First-principles data

Compound; Space group; System; Method; Remark; Result; experiment
InAl2N3; Cm; (010)-plane biaxial strain: +2%; PBE0@PBE; -; calculated electronic band gap 3.1 eV; -
Mo2Se3Te; P3m1; +0.8% biaxial strain in the (0001) plane; DFT (LDA); -; average electron effective mass 0.75 m_0; -
GeSSe; P3m1; -; r2SCAN+rVV10; doubtful; directional harmonic mean hole mass ⟨1/m_h*⟩⁻¹ 0.539 m_0; -
HfSnS4; -; sheet; DFT-PBEsol; -; VBM depth below vacuum 6.5 eV; -
Sr2Cu3O5; Immm; (100)-plane biaxial strain: -3%; DFT-PBEsol; -; atomic volume 12 A^3/atom; -
BiIn2GaSe6; R3; +3.6% [11-20]/[0001] shear strain; PBE0@PBE; -; calculated smallest direct gap 2.117 eV; -
TaReS3Se; P3m1; -; PBE+D3(BJ); -; "density 8.075 g/cm^3; average nearest-neighbor distance 2.446 Å; a-axis lattice constant 3.298 Å; unit-cell parameter c 11.84 Å; average Ta-site bond length (6 nearest neighbors) 2.516 Å"; -
Si3C5; P-43m; (001)-plane biaxial strain: -1.5%; SevenNet-l3i5 (machine-learned potential); -; atomic volume 9 A^3/atom; -
AgCl; F-43m; -; revPBE; -; calculated smallest direct gap 1.470 eV; AgCl (Fm-3m): smallest direct gap 5.15 eV (single crystal, direct transition at zone centre)
Ru2IrNi; P2/m; at a pressure of 5 GPa; DFT-PBEsol; -; "a-axis lattice constant 4.494 Å; cell length b 2.641 Å; unit-cell parameter c 4.541 Å; density 14.77 g/cm^3; average nearest-neighbor distance 2.606 Å"; -
VSe2; R3m; on the lattice of NbSe2; PBE+D3(BJ); -; "average nearest-neighbor distance 2.520 Å; average V-site bond length (6 nearest neighbors) 2.521 Å"; -
AlPO4; P21; (010)-plane biaxial strain: +1.5%; HSE06@PBE; -; calculated electronic band gap 7.2 eV; unstrained AlPO4 (phase not stated): optical gap 8.1 eV
Al4AsSb3; Cm; -; GLLB-SC; -; directional harmonic mean hole mass ⟨1/m_h*⟩⁻¹ 0.233 m_0; -
ReNBr; P-6m2; -; DFT-r2SCAN; doubtful: it includes the strain energy of another functional's geometry; heat of formation 0.6 eV per atom; -
Ge2As2Te5; P-3m1; -3% biaxial strain parallel to (0001), zero out-of-plane strain; rev-vdW-DF2; -; "total energy per atom referenced to zero strain 20.10 meV per atom; mean in-plane stress σ_∥ (positive = tensile) -4.007 GPa"; -
La3Sc; Imm2; [010] axis strained uniaxially by -2.4%; DFT-r2SCAN; -; atomic volume 34 A^3/atom; -